Calculated properties

Compound & Case & Theory & Remark & C_Q(⁶⁷Zn) [MHz] \\
\hline
InGaZnO$_{4}$ in the amorphous phase & Zn atom (bonded to 4 O; 3.06 Å from the defect) at an O vacancy (charge +2; the missing O was bonded to 3 In and 1 Ga; nearest metals Ga at 2.1 Å, In at 2.3 Å, In at 2.4 Å, In at 2.5 Å and Zn at 3.1 Å) & HSE06 on r²SCAN geometries & such values missed their lab check; a learned potential made the glass; includes a lasting rearrangement of the glass & -24.9 \\